Computed values

HfIrAu [Cmcm] by HSE06 => cell volume per atom 18 Å3/atom
epsilon-FeSi [P213] by PBEsol => cell volume per atom 11 Å3/atom
Fe4CoNi2 [Fmm2], +3% biaxial strain in the (001) plane, other dimensions held by PBEsol => DOS near E_F (about ±0.2 eV) 0.884 states/eV per atom, electron spin polarization in an energy window around E_F -42.52 %, largest local spin magnetic moment μ_spin 2.708 μ_B, E_strain 25.91 meV per atom, avg. in-plane stress (+ = tension) 12.07 GPa
Sr2SnH8 [C2/m], +2% biaxial strain in the (001) plane by HSE06 => cell length a 10.08 Å, b lattice parameter 7.686 Å, c-axis lattice parameter 4.587 Å, ρ 3.007 g/cm3, mean nearest-neighbour distance 2.055 Å, distance from hydrogen to the closest atom in its first coordination shell 1.782 Å